Simulation summary

PZT 50/50 (Pb2ZrTiO6) (P4/mmm), optimized from a Cmmm geometry by rSCAN (remark: doubtful: it includes the strain energy of another functional's geometry) → ΔH_f -2.65 eV atom⁻¹